{"compound": "MgO (100) surface, no adsorbates", "system": "reaction Mg* + 2 HCl(g) + PEt3(g) → Mg vacancy holding 2 H + MgCl2(PEt3)(g) at a top Mg atom (originally bonded to 5 O), simulation cell with a 1.41 nm² cross-section parallel to the surface", "method": "HSE06-D3(BJ)//r²SCAN+rVV10", "remark": "not checked against measurements", "overall reaction energy per atom removed [eV]": -0.07}